Calculated properties

PBEsol predicts that Cr1 O3 Ti1 [No. 148] has an E_form of -2.51 eV per atom.
LDA predicts that Mo1 S4 W1 [No. 187] has an E_form of -1.06 eV per atom.
AM05 gives Si4 Ti1 V1 [No. 38] (remark: doubtful: it includes the strain energy of another functional's geometry) an E_form of -0.57 eV per atom.
r2SCAN gives Pb5C3Ge2 [P3m1] (remark: doubtful: it includes the strain energy of another functional's geometry) an E_form of 1.04 eV per atom.
PBE+U predicts that Ba7 Fe1 O12 Pt2 [No. 155] has an E_form of -2.41 eV per atom.
SevenNet-0+D3(BJ) (machine-learned potential) predicts that KLiTa2O6 [Pmm2] has an E_form of -2.73 eV per atom.
LDA gives Ge2N2O [Cmc21] (remark: doubtful: it includes the strain energy of another functional's geometry) an E_form of -0.83 eV per atom.
LDA predicts that C2 Hf3 Mo3 N4 [No. 156] has an E_form of -0.96 eV per atom.
PBEsol predicts that Cu1 Mg1 O2 [No. 26] has an E_form of -1.52 eV per atom.
rev-vdW-DF2 gives LuScN2 [P4/mmm] an E_form of -2.12 eV per atom.
PBEsol gives Ge2 Hf1 O6 Zr1 [No. 123] an E_form of -2.18 eV per atom.
r2SCAN predicts that Ge1 Hf2 O8 Ti1 [No. 111] (remark: doubtful: it includes the strain energy of another functional's geometry) has an E_form of -3.23 eV per atom.
PBEsol gives N6 Ru1 Sc5 [No. 164] an E_form of -1.71 eV per atom.
PBE gives Ga3 Li1 [No. 221] an E_form of -0.19 eV per atom.
Experiment gives CaSi2 (R-3m) a formation enthalpy of -151.04 kJ/mol. MACE-MPA-0 (machine-learned potential) predicts that calcium disilicide (CaSi2) [No. 213] has an E_form of -0.33 eV per atom.
PET-OMat-S (machine-learned potential) predicts that S2 Sn1 Te2 V1 [No. 187] (remark: doubtful: it includes the strain energy of another functional's geometry) has an E_form of -0.18 eV per atom.